Computed values

crystal	space group	system	measured	method	remark	result
BaAg5Ga2	Immm	-	-	PET-OMAD-S (machine-learned potential)	-	enthalpy of formation -0.15 eV atom⁻¹
CaLaCuTe3	P21/m	(010) surface, 4.3 Å film	-	DFT-HSE06	-	ionisation energy 5.66 eV
InGa3N4	Pmm2	neutral N vacancy (next to 2 Ga and 2 In), 32-atom cell, from the pure elements	-	DFT-PBEsol	-	E_form 2.22 eV
tungsten(IV) oxide	Fm-3m	-	WO2 (P21/c): formation enthalpy = -589.5 kJ/mol (298.15 K)	DFT-r2SCAN	-	enthalpy of formation -1.53 eV atom⁻¹
SnY2CaN	P4/mmm	neutral Sn self-interstitial (Sn_i), 30-atom cell, from the pure elements	-	r²SCAN+D3(BJ)	-	E_form 2.10 eV
Ga2Al2In3P2As5	Cm	-	-	DFT-HSE06	-	polycrystalline shear modulus in the Voigt-Reuss-Hill approximation 39.82 GPa; Hill-averaged Young's modulus 100.3 GPa; energy relative to the composition-weighted average of In3Al4P2As5 and In3Ga4P2As5 in their Cm forms -0.628 meV per atom; ν (Hill average) 0.260; Vickers hardness (empirical model) 6.013 GPa; speed of sound (longitudinal, polycrystalline) 5.093 km s⁻¹
V3SnO8	P2	neutral O vacancy (site 3 of 4), 24-atom cell	-	BLYP	-	average DOS within approximately ±0.4 eV of the Fermi level 0.425 states/eV per atom; spin polarisation of the electronic states near the Fermi level 94.60 %; net spin magnetisation per cell 8 Bohr magnetons; largest local spin magnetic moment μ_spin 1.797 Bohr magnetons
Cu4Sr3As4	P-3m1	La replacing Sr (La_Sr) (site 2 of 2), 1 in 9	-	DFT-r2SCAN	-	substitutional energy -0.86 eV
Pd8MnV2	C2/m	(100) slab, 13.2 Å film	-	DFT-r2SCAN	-	computed E_gap 0.00 eV
Ti4TaRu3Al2	P4mm	neutral Ti vacancy (site 4 of 4), 40-atom cell	-	DFT-r2SCAN	-	mean radial displacement of the defect's first coordination shell (positive outward) -0.075 Å; largest atomic shift in the host crystal 0.149 Å
SnPt4	I4/m	-	-	DFT-r2SCAN	-	computed E_gap 0.00 eV
YSI	Pmmn	sheet, 1 layer	-	HSE06+D3	-	nearest-neighbor distance averaged over all atoms 2.814 Å; distance between the outermost atomic planes 6.700 Å; unit-cell parameter a 4.170 Å; unit-cell parameter b 5.305 Å
ordered Mg0.25Cd0.5Zn0.25O	P1	neutral vacancy on the Mg sublattice (V_Mg), 32-atom cell, from the pure elements	-	DFT (LDA)	doubtful: it includes the strain energy of another functional's geometry	E_form 9.08 eV
Sn3CuAu2	Cmcm	Pt replacing Au (Pt_Au), 12.5% Pt	-	DFT-r2SCAN	-	unit-cell parameter a 4.231 Å; unit-cell parameter b 22.21 Å; length of lattice vector c 5.460 Å; doped-site bond distance d_avg, averaged over the 8 nearest neighbours 2.766 Å; relative change in mean atomic volume -1.135 %
tantalum tetratelluride	C2/c	Ga replacing Ta (Ga_Ta), 1 in 6	-	DFT-r2SCAN	-	substitutional energy 1.92 eV
V4SbSe8	F-43m	(001) surface, 5.1 Å film	-	DFT-HSE06	-	computed E_gap 0.00 eV
ordered Ga0.2Al0.8P0.8As0.2	Imm2	(100) slab, 3.9 Å film	-	DFT-HSE06	-	nearest-neighbor distance averaged over all atoms 2.297 Å; slab thickness between the outermost nuclei 2.711 Å; shortest interatomic contact 2.281 Å
La3Pt2CuIn3	P-62m	(10-10) surface, 13.3 Å film	-	HISS	doubtful: it includes the strain energy of another functional's geometry	γ_surf 1.22 J m⁻²
aluminium nitride	R3m	neutral vacancy on the N sublattice (V_N) (site 1 of 5), 70-atom cell	undoped AlN (2H, P63mc): band gap = 6.05 eV (direct)	DFT-HSE06	-	computed largest gap near EF 3.198 eV; computed ε(lowest unoccupied) − ε(highest occupied) 0.940 eV; net spin magnetisation per cell 1 Bohr magnetons; largest local spin magnetic moment μ_spin 0.067 Bohr magnetons
Bi2Pd4Sr	P42/mnm	-	-	DFT-r2SCAN	-	atomic volume 21.4 Å³/atom
RhKSe2	P-3m1	(11-20) slab, 9.6 Å film	-	HSEsol	-	conduction band minimum below the vacuum level 3.21 eV
Ag2SiS3	Cc	Cd substituting for Ag (site 1 of 2), 1 in 12	-	DFT-HSE06	-	computed largest gap near EF 1.340 eV; computed ε(lowest unoccupied) − ε(highest occupied) 0.636 eV; net spin magnetisation per cell 0.998 Bohr magnetons; largest local spin magnetic moment μ_spin 0.192 Bohr magnetons
CoFe6	R-3m	neutral vacancy on the Fe sublattice (V_Fe) (next to 3 Co and 5 Fe), 28-atom cell, Co-rich	-	DFT-r2SCAN	doubtful: it includes the strain energy of another functional's geometry	E_form 2.26 eV
In3Al3PSb5	P3m1	neutral In-on-Al antisite (site 3 of 3), 36-atom cell	-	HSEsol	-	computed ε(lowest unoccupied) − ε(highest occupied) 0.192 eV